Formula	Space group	Case	Theory	Substitution energy E_sub [eV]
Pt9CuZn2	No. 123	point defect Mg(Zn), 1 in 8	r2SCAN	-1.06